Simulation summary

V2Sn3S6Se4 (space group P3m1), +3% uniaxial strain along [11-20] by SCAN+rVV10 (remark: doubtful: the cells may differ in a second way, such as a distortion that only some of them made, so their differences needn't come from the stated change) -> density of states within about 0.4 eV of the Fermi energy 0.237 states/eV per atom
CdH12TeO9 (space group R3), at 3 GPa by HSE06 hybrid DFT -> computed E_g 5.9 eV
Cu2InGaS4 (space group I-42m), at a pressure of 1.5 GPa by DFT (PBEsol) -> atomic volume 19 Å^3/atom
Sr4CuAuSb2 (space group P4/mmm), in the Sr4CuAuBi2 lattice by r2SCAN meta-GGA -> mean nearest-neighbor separation 3.443 Å, average nearest-neighbor distance at the 8-coordinate Sb site 3.445 Å